Computed values

1. K2MgSnO4 in I-4: HSE06 calculated direct gap Eg^dir 4.42 eV, calculated band gap including spin-orbit coupling 4.41 eV, calculated Eg^dir (with SOC) 4.41 eV
2. BaAgW2O8 in P-1: HSE06 calculated energy band gap 1.63 eV
3. Sr2MnNbO6 in C2/m: r2SCAN+U average QTAIM charge of Sr 1.63 e, average QTAIM charge of Mn 1.86 e, average QTAIM charge of Nb 2.83 e, average QTAIM charge of O -1.33 e
4. BaSnOS in Pbcm: r2SCAN+rVV10 conduction-band density-of-states effective mass 1.9 m₀, electron effective density of states (Nc) at 300 K 6.5e+19 cm^-3, spacing of the two lowest CBs 0.03 eV, effective mass of holes 4.0 m₀, density-of-states mass md* for holes 5.0 m₀, valence band effective density of states Nv at 300 K 2.8e+20 cm^-3